Simulation summary

Calculations on the reactant complex (RC) for the insertion reaction SiHCl$_{3}$ + GeH$_{2}$ → GeH$_{2}$ClSiHCl$_{2}$ in the gas phase (spin multiplicity 1) with r2SCAN-D4//ωB97X-D3(BJ) (remark: not checked against measurements) yield an enthalpy at 298 K relative to the separated reactants of -33.9 kJ/mol.